Simulation summary

The etch step (*O)3SiF + COF2(g) → (*O)2SiF2 + *OCOF (COF2 breaking the Si-O back bond) on amorphous SiO2 with 4.1 F per nm² (at the Si that starts bonded to F at 1.56, O at 1.61, O at 1.62 and O at 1.64 Å, whose 1.64 Å bond breaks, 1.45 nm² cell) was studied in r2SCAN+rVV10 (remark: one patch of a glass that a learned potential made; one site of one small amorphous model; the surface is metastable, as it has a lower form), where its Si-F distance at the transition state (a bond that the reaction forms) equals 1.88 Å, its O-C distance at the transition state (a bond that the reaction forms) equals 1.61 Å, its scissile F–C bond length in the transition structure equals 1.67 Å, its scissile Si–O bond length in the transition structure equals 1.81 Å and its ν$_{imag}$(TS) (lower bound) equals 293 cm-1.